Crystal	Symmetry	Case	Theory	B0 [GPa]	lab value
α-SrCN2	Pnma	-	r2SCAN meta-GGA	57	-
Fe₃GaSi₂	P6/mmm, no. 191	-	r2SCAN meta-GGA	150	-
yttrium pentaborate	P2₁/c, no. 14	-	r2SCAN meta-GGA	94	-
epsilon-dititanium nitride	-	-	r2SCAN meta-GGA	217	-
Zr₃Zn	Pm3̄m, no. 221	-	r2SCAN meta-GGA	97	-
pilsenite (Bi₄Te₃)	-	-	DFT-LDA	45	-
Ta₂MnFe₃	P6₃/mmc, no. 194	-	r2SCAN meta-GGA	182	-
In₂VSe₄	P3̄m1, no. 164	-	r2SCAN+rVV10	36	-
ordered CdW₀.₅Mo₀.₅O₄	I4̄, no. 82	-	r2SCAN meta-GGA	106	-
Y₂NICl₂	C2/m, no. 12	-	r2SCAN+rVV10	25	-
rock-salt YN	Fm-3m	-	r2SCAN meta-GGA	170	-
CeY₄S₇	Cm, no. 8	-	r2SCAN meta-GGA	77	-
Ir₃Sn₇	Im3̄m, no. 229	-	GGA-PBEsol	129	-
TmMn4Si2	Cmmm	-	r2SCAN meta-GGA	102	-
NaBa₄B₃N₆	Im3̄m, no. 229	-	r2SCAN meta-GGA	68	-
beryllium nitride	Ia3̄, no. 206	-	r2SCAN meta-GGA	227	-
Pt₅In₂Al	Pbam, no. 55	-	r2SCAN meta-GGA	188	-
Mg₃TeSe₂	Cc, no. 9	-	r2SCAN+rVV10	46	-
rock-salt barium sulfide	-	-	r2SCAN+rVV10	47	bulk modulus 55.1 GPa (diamond-anvil powder XRD)
CdGa₂GeN₄	I4̄2m, no. 121	-	r2SCAN meta-GGA	180	-
HfNb₂Mo	F4̄3m, no. 216	-	r2SCAN meta-GGA	172	-
SbClOF8	Pna21	-	r2SCAN+rVV10	16	-
Na₅ReO₆	C2/m, no. 12	-	r2SCAN meta-GGA	65	-
Zr3V4Fe2	P-1	-	GGA-PBEsol	171	-
Mn₃Zn₁₁	Immm, no. 71	-	r2SCAN meta-GGA	88	-
n = 2 Ruddlesden–Popper Sr₃Ti₂O₇	-	-	r2SCAN+U+rVV10	159	-
MnFeIn2	P4/mmm	-	r2SCAN meta-GGA	86	-
Ti₄SiN₃	P6₃/mmc, no. 194	-	r2SCAN meta-GGA	232	-
FeAl6	Cmcm	-	r2SCAN meta-GGA	119	-
BaScO₃	Pm3̄m, no. 221	-	r2SCAN meta-GGA	127	-
ruthenium dioxide	P4₂/mnm, no. 136	-	r2SCAN meta-GGA	264	bulk modulus 270 GPa (rutile, isothermal)
V₅Cr₄Ru	P4/mmm, no. 123	no spin	r2SCAN meta-GGA	246	-